Calculated properties

compound & space group & system & theory & remark & result \\
\hline
Al1 In1 N1 Sb1 & R3m & +3% shear strain between [0001] and [1-100] & PBE & doubtful & mean Fermi velocity 3.938 10⁵ m/s \\
ordered MnSe$_{0.5}$Te$_{0.5}$ & P3m1 & on the lattice of Zn2SeTe & PBE & - & mean Fermi velocity 1.718 10⁵ m/s; largest spin moment on one atom 4.164 μB \\